Compound; Space group; System; Functional; Remark; Result
Ga5AlN6; C222; -; HSE06; -; formation enthalpy -0.70 eV/atom
YSi2NbO8; #119; -; r²SCAN; -; formation enthalpy -3.20 eV/atom
K2SrMg2S4; #12; -; PBEsol; -; CBM effective mass 0.31 m_0
SrMn2Bi2; #139; at p = 0.5 GPa; r²SCAN; without LO-TO splitting; highest-frequency Γ mode without LO–TO splitting 190 cm^-1